[r2SCAN meta-GGA] orthorhombic AgCdAsO4 [Fdd2]: heat of formation = -1.2 eV/atom
[r2SCAN meta-GGA] orthorhombic Ni-Pt-Zn compound NiPt6Zn5 [Immm]: heat of formation = -0.5 eV/atom
[r2SCAN meta-GGA] cubic Pt-Cu-Zn-Ga compound PtCuZnGa [F-43m]: heat of formation = -0.4 eV/atom
[r2SCAN meta-GGA] tetragonal Hf-Pd-Hg compound Hf2Pd3Hg [P4mm]: heat of formation = -0.7 eV/atom
[r2SCAN meta-GGA] cubic Fr2RbCuF6 (francium rubidium copper fluoride) [Fm-3m]: heat of formation = -2.5 eV/atom
[r2SCAN+rVV10] rhombohedral Sr-Rh-Bi compound Sr12RhBi6 [R-3]: heat of formation = -0.8 eV/atom
[r2SCAN+rVV10] trigonal KGaPaBr6 (potassium gallium protactinium bromide) [P-31c]: heat of formation = -1.5 eV/atom
[r2SCAN+rVV10] monoclinic Ca3La2YTe6 (calcium lanthanum yttrium telluride) [C2/m]: heat of formation = -1.8 eV/atom
[r2SCAN+U] tetragonal AgCu3O4 (silver copper oxide) [P42/m]: heat of formation = -0.6 eV/atom
[r2SCAN meta-GGA] tetragonal In-Ga-Sn compound In2GaSn [P4/mmm]: heat of formation = 0.1 eV/atom
[r2SCAN meta-GGA] monoclinic La-Mg-Zn compound LaMgZn11 [C2/m]: heat of formation = -0.2 eV/atom
[r2SCAN+U+rVV10] Rb3Mn2Cl8 [C2/m]: heat of formation = -1.8 eV/atom
[r2SCAN+rVV10] CsLi2ErI6 [R-3]: heat of formation = -1.5 eV/atom
[r2SCAN meta-GGA] orthorhombic Ni-Cu-Zn compound Ni3Cu3Zn2 [Pmmm]: heat of formation = -0.1 eV/atom
[r2SCAN+rVV10] monoclinic DyY2In3Te6 (dysprosium yttrium indium telluride) [C2/m]: heat of formation = -1.1 eV/atom
[r2SCAN+U+rVV10] Tl2Co3Br8 [C2/m]: heat of formation = -0.7 eV/atom